Simulation summary

Compound  Symmetry  Method  Remark  Energy relative to the I4/mcm phase [meV/atom]
InTe  F-43m, No. 216  PBE  doubtful: it includes the strain energy of another functional's geometry  150.4
InS  Pm-3m, No. 221  revPBE  doubtful: it includes the strain energy of another functional's geometry  331.8
TlSe  Fm-3m, No. 225  LDA  doubtful  -34.32
rock-salt InSe  -  LDA  doubtful: it includes the strain energy of another functional's geometry  -42.70
LaAlO3  Imma  MACE-MPA-0 (machine-learned potential)  -  -0.90
cubic perovskite SrSnO3  -  PBEsol  doubtful: it includes the strain energy of another functional's geometry  38.03
CaOsS3  Pm-3m, No. 221  PBEsol  doubtful: it includes the strain energy of another functional's geometry  352.6
cubic SrHfO3  Pm-3m, No. 221  LDA  -  42.68
fluorite-type Al2Cu  Fm-3m, No. 225  r²SCAN  doubtful: it includes the strain energy of another functional's geometry  -49.89
orthorhombic perovskite MgTiO3  Pnma  PBE  -  -172.1
ScAlO3  Pm-3m, No. 221  LDA  doubtful: it includes the strain energy of another functional's geometry  236.4
cubic perovskite LaScO3  Pm-3m  PW91  -  128.6